Simulation summary

| Compound | Space group | System | Theory | Remark | Result |
|---|---|---|---|---|---|
| Rh(211) bearing a layer of Rh adatoms | - | periodic surface cell of 1.07 square nanometres | RPBE//rev-vdW-DF2 | not checked against measurements; at best metastable in rev-vdW-DF2; a forced packing, past saturation | mean formation energy per adsorbate at 17.8 per nm², against Rh(s) 0.27 eV |
| a-HfO$_2$ slab with 6.7 surface OH per nm² | - | H2 adsorbed on a full inhibitor layer of butanethiol (bound by BuSH + OH* → C4H9S* + H2O; 3.3 per nm²), 1.19 nm² periodic slab model | transition-state theory on optB88-vdW//r2SCAN+rVV10 | r2SCAN+rVV10 missed its lab check on layers' densities and losses; one patch of a glass that a learned potential made | log10 of the first-order rate constant for molecular desorption in s⁻¹ at 350 °C 13.1; log10 of the first-order rate constant for molecular desorption in s⁻¹ at 450 °C 13.0 |
| the gas-phase dissociative ionization e⁻ + NbCl5(CO) → NbCl5⁺ + CO + 2 e⁻ | - | - | ωB97M-V//ωB97X-D3(BJ) | not checked against measurements | thermochemical onset at 0 K 10.50 eV |
| orthorhombic TiSi$_2$ (titanium disilicide) | Cmcm | random distribution of Si on the Ti sublattice, Ti-site fraction 18%, overall site fraction 6.1/100 | PBEsol | many defects may have changed form on relaxing | ρ 3.90 g/cm^3; (V − V$_{perfect}$)/V$_{perfect}$ at equal number of lattice sites (uncertainty ≥ 0.5 pp) 2.3 % |
| clean Si0.5Ge0.5(001)-2×1 | - | band of the Ge-H stretch of GeH3 bonded to Si (one mode per cell) at the reacting site after the step GeH4(g) → GeH3* + H* (at the two atoms of one dimer (bare Si and bare Si)), slab model with a cell area of 2.5 nm² | PBEsol | the product may have lower forms | harmonic vibrational frequency 2082 cm-1 |
| wurtzite aluminum nitride | P6$_3$mc | complex of a H interstitial defect and a N vacancy defect, charge 0, atom: Al with 1 H at 1.64 Å and 3 N at 1.89 to 1.91 Å, 1.6 Å from the defect | HSE06 ΔSCF on r2SCAN geometries | such values missed their lab check, which had only other elements | Al 2p binding energy shift with respect to the pristine bulk 0.18 eV |
| gas-phase dissociative ionization e⁻ + BEtCl → BCl + C2H5⁺ + 2 e⁻ | - | - | CCSD(T)//ωB97X-D3(BJ) | not checked against measurements | thermochemical onset at 0 K 10.57 eV |
| Ni adatom on free-standing penta-PdSe$_2$ monolayer | - | - | r2SCAN+rVV10 | depends on the cell's size; not checked against measurements | formation energy for charge state q = 0, with μ_Ni from face-centered cubic Ni 1.18 eV |